{"formula": "Ga1 Hf1 Ir1 Ru1", "sg": "#216", "xc": "LDA", "computed electronic band gap [eV]": 0.0}
{"formula": "Pb2AlNbO6", "sg": "Fm-3m", "xc": "evGW@r2SCAN", "computed electronic band gap [eV]": 3.2}
{"formula": "In2 O5 Sr2", "sg": "#123", "xc": "PBEsol", "elastic constant C11 [GPa]": 165.8, "elastic constant C12 [GPa]": 179.4, "elastic constant C13 [GPa]": 58.79, "elastic constant C33 [GPa]": 128.4, "elastic constant C44 [GPa]": 27.73}
{"formula": "Al1 Cu1 Ir2", "sg": "#225", "xc": "MS0", "mean atomic volume [Å³ per atom]": 13}